Rh2TeSeBr2 (Cm) was studied in r2SCAN+rVV10, where its mean atoms-in-molecules (AIM) basin volume for Rh equals 16.4 Å^3, its mean atoms-in-molecules (AIM) basin volume for Te equals 28.8 Å^3, its mean atoms-in-molecules (AIM) basin volume for Se equals 25.8 Å^3 and its mean atoms-in-molecules (AIM) basin volume for Br equals 28.0 Å^3. Within r2SCAN+rVV10, RbBe2InCl6 (C2/c) is found to have a mean atoms-in-molecules (AIM) basin volume for Rb of 27.8 Å^3, a mean atoms-in-molecules (AIM) basin volume for Be of 2.1 Å^3, a mean atoms-in-molecules (AIM) basin volume for In of 32.5 Å^3 and a mean atoms-in-molecules (AIM) basin volume for Cl of 35.0 Å^3. Within r2SCAN meta-GGA, CoRu2B2 (P4/mbm, tetragonal) is found to have a mean atoms-in-molecules (AIM) basin volume for Co of 9.1 Å^3, a mean atoms-in-molecules (AIM) basin volume for Ru of 12.6 Å^3 and a mean atoms-in-molecules (AIM) basin volume for B of 6.9 Å^3. Within r2SCAN meta-GGA, Ag2Se2O7 (C2/m, monoclinic) is found to have a mean atoms-in-molecules (AIM) basin volume for Ag of 19.6 Å^3, a mean atoms-in-molecules (AIM) basin volume for Se of 8.7 Å^3 and a mean atoms-in-molecules (AIM) basin volume for O of 15.7 Å^3. Within r2SCAN+rVV10, KAcSiS4 (P21/m) is found to have a mean atoms-in-molecules (AIM) basin volume for K of 21.7 Å^3, a mean atoms-in-molecules (AIM) basin volume for Ac of 24.1 Å^3, a mean atoms-in-molecules (AIM) basin volume for Si of 5.5 Å^3 and a mean atoms-in-molecules (AIM) basin volume for S of 33.2 Å^3. Within r2SCAN+U, Ac4CuO7 (C2/m, monoclinic) is found to have a mean atoms-in-molecules (AIM) basin volume for Cu of 13.1 Å^3, a mean atoms-in-molecules (AIM) basin volume for Ac of 21.4 Å^3 and a mean atoms-in-molecules (AIM) basin volume for O of 14.7 Å^3. Within r2SCAN meta-GGA, Er5Pt4 (Pnma, orthorhombic) is found to have a mean atoms-in-molecules (AIM) basin volume for Er of 15.9 Å^3 and a mean atoms-in-molecules (AIM) basin volume for Pt of 29.9 Å^3. Within r2SCAN+rVV10, AuScSe2 (R-3m, rhombohedral) is found to have a mean atoms-in-molecules (AIM) basin volume for Au of 31.6 Å^3, a mean atoms-in-molecules (AIM) basin volume for Sc of 10.6 Å^3 and a mean atoms-in-molecules (AIM) basin volume for Se of 30.1 Å^3. MgTiZn6 (P4/mmm) was studied in r2SCAN meta-GGA, where its mean atoms-in-molecules (AIM) basin volume for Mg equals 5.7 Å^3, its mean atoms-in-molecules (AIM) basin volume for Ti equals 11.3 Å^3 and its mean atoms-in-molecules (AIM) basin volume for Zn equals 17.3 Å^3. Within r2SCAN meta-GGA, Sr3CaRu2O9 (P21/c, monoclinic) is found to have a mean atoms-in-molecules (AIM) basin volume for Sr of 16.2 Å^3, a mean atoms-in-molecules (AIM) basin volume for Ca of 10.5 Å^3, a mean atoms-in-molecules (AIM) basin volume for Ru of 9.8 Å^3 and a mean atoms-in-molecules (AIM) basin volume for O of 13.1 Å^3. Within r2SCAN meta-GGA, ScNi2Ge (Cmcm, orthorhombic) is found to have a mean atoms-in-molecules (AIM) basin volume for Sc of 10.5 Å^3, a mean atoms-in-molecules (AIM) basin volume for Ni of 15.0 Å^3 and a mean atoms-in-molecules (AIM) basin volume for Ge of 15.8 Å^3. Li8CeSe6 (R-3, rhombohedral) was studied in r2SCAN meta-GGA, where its mean atoms-in-molecules (AIM) basin volume for Li equals 3.8 Å^3, its mean atoms-in-molecules (AIM) basin volume for Ce equals 19.2 Å^3 and its mean atoms-in-molecules (AIM) basin volume for Se equals 41.9 Å^3. Within r2SCAN meta-GGA, eta-Zr3V3N is found to have a mean atoms-in-molecules (AIM) basin volume for Zr of 16.1 Å^3, a mean atoms-in-molecules (AIM) basin volume for V of 17.4 Å^3 and a mean atoms-in-molecules (AIM) basin volume for N of 12.3 Å^3. Within r2SCAN+rVV10, CsLiNbCl6 (P-31c, trigonal) is found to have a mean atoms-in-molecules (AIM) basin volume for Cs of 38.8 Å^3, a mean atoms-in-molecules (AIM) basin volume for Li of 3.5 Å^3, a mean atoms-in-molecules (AIM) basin volume for Nb of 12.1 Å^3 and a mean atoms-in-molecules (AIM) basin volume for Cl of 32.2 Å^3. Within r2SCAN+rVV10, C3H6NO5PZn (P21/c, monoclinic) is found to have a mean atoms-in-molecules (AIM) basin volume for N of 12.2 Å^3, a mean atoms-in-molecules (AIM) basin volume for H of 4.7 Å^3, a mean atoms-in-molecules (AIM) basin volume for Zn of 11.3 Å^3, a mean atoms-in-molecules (AIM) basin volume for C of 7.4 Å^3, a mean atoms-in-molecules (AIM) basin volume for P of 3.3 Å^3 and a mean atoms-in-molecules (AIM) basin volume for O of 17.3 Å^3. Sr5TaN4F2 (Amm2) was studied in r2SCAN meta-GGA, where its mean atoms-in-molecules (AIM) basin volume for Sr equals 19.2 Å^3, its mean atoms-in-molecules (AIM) basin volume for Ta equals 12.9 Å^3, its mean atoms-in-molecules (AIM) basin volume for N equals 20.0 Å^3 and its mean atoms-in-molecules (AIM) basin volume for F equals 15.4 Å^3. Au5Zn2Al2 (C2/m, monoclinic) was studied in r2SCAN meta-GGA, where its mean atoms-in-molecules (AIM) basin volume for Au equals 22.9 Å^3, its mean atoms-in-molecules (AIM) basin volume for Zn equals 11.2 Å^3 and its mean atoms-in-molecules (AIM) basin volume for Al equals 6.6 Å^3. Within r2SCAN meta-GGA, YPd2Ga2 (I4/mmm, tetragonal) is found to have a mean atoms-in-molecules (AIM) basin volume for Y of 16.3 Å^3, a mean atoms-in-molecules (AIM) basin volume for Pd of 20.4 Å^3 and a mean atoms-in-molecules (AIM) basin volume for Ga of 16.9 Å^3. GaMo4Se4S4 (F-43m, cubic) was studied in r2SCAN meta-GGA, where its mean atoms-in-molecules (AIM) basin volume for Ga equals 14.2 Å^3, its mean atoms-in-molecules (AIM) basin volume for Mo equals 13.4 Å^3, its mean atoms-in-molecules (AIM) basin volume for Se equals 25.0 Å^3 and its mean atoms-in-molecules (AIM) basin volume for S equals 22.7 Å^3. Within r2SCAN meta-GGA, YNiGa3 (Pnma, orthorhombic) is found to have a mean atoms-in-molecules (AIM) basin volume for Y of 16.2 Å^3, a mean atoms-in-molecules (AIM) basin volume for Ni of 14.6 Å^3 and a mean atoms-in-molecules (AIM) basin volume for Ga of 18.2 Å^3. Within r2SCAN meta-GGA, Ag2AuSnS4 (I-42m, tetragonal) is found to have a mean atoms-in-molecules (AIM) basin volume for Ag of 21.6 Å^3, a mean atoms-in-molecules (AIM) basin volume for Au of 24.9 Å^3, a mean atoms-in-molecules (AIM) basin volume for Sn of 19.1 Å^3 and a mean atoms-in-molecules (AIM) basin volume for S of 25.5 Å^3. C14H10Co2O10 (P-1, triclinic) was studied in r2SCAN+rVV10, where its mean atoms-in-molecules (AIM) basin volume for Co equals 10.4 Å^3, its mean atoms-in-molecules (AIM) basin volume for H equals 6.4 Å^3, its mean atoms-in-molecules (AIM) basin volume for C equals 9.1 Å^3 and its mean atoms-in-molecules (AIM) basin volume for O equals 18.4 Å^3. Within r2SCAN meta-GGA, Sr(NH2)2 (I41/amd, tetragonal) is found to have a mean atoms-in-molecules (AIM) basin volume for Sr of 18.3 Å^3, a mean atoms-in-molecules (AIM) basin volume for N of 20.2 Å^3 and a mean atoms-in-molecules (AIM) basin volume for H of 5.6 Å^3. Within r2SCAN meta-GGA, HfPtAl2 (Cmcm) is found to have a mean atoms-in-molecules (AIM) basin volume for Hf of 15.2 Å^3, a mean atoms-in-molecules (AIM) basin volume for Pt of 32.2 Å^3 and a mean atoms-in-molecules (AIM) basin volume for Al of 10.0 Å^3.